Computed values

When orthorhombic PtW (Pmma) is calculated with r²SCAN, the reflectivity (450 nm) is 52 %, the reflectivity (550 nm) is 52 %, the reflectivity (633 nm) is 55 % and the reflectivity (650 nm) is 56 %.